{"compound": "InGaZnO4", "space_group": "P2/m", "system": "Si on Ga's site next to a vacancy of Ga, an ordered alloy", "method": "r2SCAN meta-GGA", "remark": "the host may rearrange around Si_Ga–v_Ga(+1); Si_Ga–v_Ga can rearrange into a lower defect; the host may rearrange around v_Ga(0); v_Ga can rearrange into a lower defect", "pairing energy (Si_{Ga}[+1] + v_{Ga}[0] ⇌ (Si_{Ga}–v_{Ga})[+1], positive = bound) [eV]": 0.72}
{"compound": "monoclinic Y3ONS2", "space_group": "C2/m, No. 12", "system": "manganese-on-yttrium substitution, Wyck. 4i, x/a = 0.39, y/b = 0, z/c = 0.06", "method": "r2SCAN with HSE06 band edges", "double donor level (+1/+2) above Ev [eV]": 0.82, "double donor level (+1/+2) below Ec [eV]": 2.41, "donor level (0/+1) above Ev [eV]": 1.06, "donor level (0/+1) below Ec [eV]": 2.18, "acceptor level (−1/0) above Ev [eV]": 1.79, "acceptor level (−1/0) below Ec [eV]": 1.45}
{"compound": "cubic Na3OCl", "space_group": "Pm-3m, No. 221", "system": "fluorine-on-oxygen substitution", "method": "HSE06 hybrid DFT", "remark": "further charges may be stable", "donor level (0/+1) above Ev [eV]": 3.56, "donor level (0/+1) below Ec [eV]": 0.03}
{"compound": "rhombohedral LiAsF6", "space_group": "R-3, No. 148", "system": "hydrogen interstitial", "method": "DD-RSH-CAM", "donor level (0/+1) above Ev [eV]": 9.52, "donor level (0/+1) below Ec [eV]": 4.03, "acceptor level (−1/0) above Ev [eV]": 9.62, "acceptor level (−1/0) below Ec [eV]": 3.93}
{"compound": "tetragonal MnAlSi", "space_group": "I4mm, No. 107", "system": "nitrogen-on-silicon substitution", "method": "r2SCAN with HSE06 band edges", "remark": "further charges may be stable", "number of unpaired electrons in the +1 charge state": 0.00, "number of unpaired electrons in the -1 charge state": 0.00, "number of unpaired electrons in the -2 charge state": 1, "number of unpaired electrons in the -3 charge state": 2}
{"compound": "bixbyite Sc2O3", "system": "Cl_{i} diffusion, charge state +1", "method": "HSE06 hybrid DFT", "remark": "In earlier runs, with structures that HSE06 relaxed itself, its barrier was 2.03 eV, so r2SCAN's may not suit this or the later methods; this method missed its lab check", "migration energy barrier for 3D percolation [eV]": 2.18}
{"compound": "orthorhombic CsSCN", "space_group": "Pnma, No. 62", "system": "fluorine-on-sulfur substitution", "method": "HSE06 hybrid DFT", "transition level (−1/+1) above Ev [eV]": 1.64, "transition level (−1/+1) below Ec [eV]": 3.81}
{"compound": "triclinic C12H12Br2CdN2O2", "space_group": "P-1, No. 2", "method": "r2SCAN+rVV10", "exfoliation energy [meV/Å²]": 20.5, "E_exf per atom [meV/atom]": 26, "ionization potential (IP) of the isolated layer [eV]": 5.22, "χ (monolayer) [eV]": 2.39}
{"compound": "red ZnP2 (101)", "system": "terminated by Zn (out of ZnP) over P (out of ZnP) and P", "method": "r2SCAN meta-GGA", "surface energy σ [J m-2]": 0.94}
{"compound": "UPdGa", "space_group": "P-62m", "system": "(0001) surface, ending in Pd2Ga3 over U3Pd", "method": "r2SCAN meta-GGA", "vacuum work function [eV]": 4.67}
{"compound": "Zn0.375Mg0.625GeO3", "space_group": "R-3", "system": "random alloy", "method": "r2SCAN meta-GGA", "average zinc–oxygen nearest-neighbour (NN) separation [Å]": 2.14, "average magnesium–oxygen nearest-neighbour (NN) separation [Å]": 2.10}
{"compound": "cubic Cd3ZnSe4", "space_group": "P-43m, No. 215", "system": "selenium-on-cadmium antisite, growth conditions giving the lowest defect formation energy", "method": "r2SCAN+rVV10 with HSE06 band edges", "remark": "further charges may be stable", "midgap formation energy [eV]": 1.50}